| crystal | system | functional | remark | result |
|---|---|---|---|---|
| OH-terminated amorphous SiO2 (4.1 OH nm⁻²) | reaction O-H* + Ru(EtCp)2 → O-Ru(EtCp)* + EtCpH (Ru(EtCp)2 = bis(ethylcyclopentadienyl)ruthenium) at a full inhibitor layer of (dimethylamino)trimethylsilane (bound by SiMe3(NMe2) + H* → SiC3H9* + C2H7N; 2.8 per nm²), less one molecule per cell,, 10 Pa gas pressure, 1.45 nm² cell | transition-state theory on r2SCAN+rVV10 | not checked against measurements; one patch of a glass that a learned potential made; the slab has a lower form; with estimated vibrations | log10[k_des(product) (s⁻¹)] at 250 °C 7.9 |
| bare Cu(110) | tricarbonyl(trimethylenemethane)ruthenium adsorbed, 1.08 nm² cell | optB88-vdW//r2SCAN+rVV10 | not checked against measurements; the adsorbed molecule has a nearly broken bond | adsorption energy for molecular (undissociated) adsorption, negative if favourable -2.06 eV |